Computed values

1. AlO2SY in P4mm, #99, -3.6% (001) biaxial strain, out-of-plane dimension fixed: DFT-PBEsol median energy of the optical transitions 7.876 eV, energy relative to the unstrained cell 47.21 meV/atom, mean in-plane stress, positive in tension -15.61 GPa
2. PtCo2GeSi2 in Amm2: DFT (LDA) (remark: doubtful: it includes the strain energy of another functional's geometry) formation energy -0.42 eV per atom
3. Zr2Al3 in Fdd2, -1% biaxial strain in the (001) plane: DFT-PBEsol volume 18.1 Å³ per atom
4. Pt6WZn in P4/mmm, #123: DFT (LDA) calculated band gap 0.00 eV
5. Cd2O5U in C2/c, #15, ε_biax = +1% in the (001) plane: DFT (r2SCAN) hole mass (harmonic mean over directions) 2.208 m_e, energy relative to the unstrained cell 0.890 meV/atom, mean in-plane stress, positive in tension 0.983 GPa
6. Mo2NZn in P63/mmc, #194: DFT (LDA) formation energy -0.33 eV per atom
7. K2NaP in P63/mmc, #194: SevenNet-0 (machine-learned potential) formation energy -0.28 eV per atom
8. HfS3SeTi in Pm, #6: DFT (r2SCAN) calculated smallest direct gap 0.427 eV